Calculated properties

Within r2SCAN+rVV10, an N atom (in H4NSi; bonded to 2 H and Si; accepting an H bond from N) of the adsorbed product of the step N-SiH2I* + NH3 → N-SiH2(NH2)* + HI (earlier: SiH2I2 binds at N-H and loses I as HI) on β-Si3N4 (0001) facet functionalized with NH2 at 6.0/nm² and NH at 6.0/nm² (coverage 0.67 per nm²) (remark: the product may have lower forms) is found to have a N-H bond distance of 1.01 Å, a N-Si bond distance of 1.73 Å, a H···A distance as acceptor A in N–H···A of 2.28 Å and a z coordinate relative to the highest non-hydrogen atom of the slab without adsorbate of 2.2 Å. Within r2SCAN+rVV10, an N atom (in C4H14HfN3; bonded to 2 H and Hf; accepting an H bond from O) of the adsorbed product of the step O-Hf(C5H5)(NMe2)2* + NH3 → O-Hf(NH2)(NMe2)2* + CpH (earlier: HfCp(NMe2)3 binds at O-H and loses NMe2 as HNMe2) on silanol-terminated SiO2 (α-cristobalite, (101) face) with 4.9 single ≡Si–OH sites per nm² (coverage 0.61 per nm²) (remark: the product may have lower forms) is found to have a N-H bond distance of 1.01 Å, a N-Hf bond distance of 2.10 Å, a H···A distance as acceptor A in O–H···A of 1.71 Å and a z coordinate relative to the highest non-hydrogen atom of the slab without adsorbate of 1.5 Å.